crystal & case & method & remark & ¹¹⁵In hyperfine tensor average (Axx + Ayy + Azz)/3 [MHz] & ¹¹⁵In hyperfine interaction along the principal axis of weakest coupling [MHz] & ¹¹⁵In hyperfine interaction along the principal axis of second-strongest coupling [MHz] & ¹¹⁵In HFCC (largest-magnitude principal component) [MHz] \\
\hline
InGaZnO₄ (amorphous, quench rate = 3 K/ps) & In atom (neighbours O at 2.10, 2.13, 2.18, 2.23 and 2.39 Å; nearest metal In at 3.17 Å; 2.09 Å from the defect) at an O vacancy holding one H (charge 0; as H on metal; the missing O was bonded to 2 In and 1 Zn; nearest metals In at 1.9 Å, In at 2.1 Å, Zn at 2.1 Å, Ga at 3.3 Å and Zn at 3.4 Å) & LAK on r2SCAN geometries & not checked against measurements; a learned potential made the glass; it may ionize in a larger cell; the isotropic part lacks core polarization; this form is never the stable one in HSE06 & 1487 & 1452 & 1455 & 1553 \\